1. CuNiO₂ (space group P3₁21), compare: mixture: PBEsol V_PBEsol 9.17 Å³/atom, E_form at the PBEsol level -0.599 eV/atom, maximum local magnetic moment (PBEsol) 1.02 μB
2. YHSe (space group P6̄m2): r²SCAN+rVV10 total magnetic moment per atom 0.00 μB per atom
3. W₂CrB₅ (space group Amm2): r²SCAN bulk modulus 298 GPa
4. LiDySe₂ (space group R3̄m): r²SCAN (remark: 4f moments left out) total magnetic moment per atom 0.00 μB per atom